Computed values

Ta3B4 in Immm, Re substituting for Ta (7-fold site), 1 in 15; SCAN+rVV10; density of states within about 0.4 eV of the Fermi energy: 0.288 states/eV per atom
CrN6Ti5 in C2/m, monoclinic, Hf replacing Ti (site 3 of 3), 1 in 15; DFT-HSE06 (remark: not the ground state); density of states within about 0.4 eV of the Fermi energy: 0.253 states/eV per atom; spin polarisation near the Fermi level: -14.11 %; net spin magnetic moment per cell: 8.248 μ_B; maximum local spin moment: 2.408 μ_B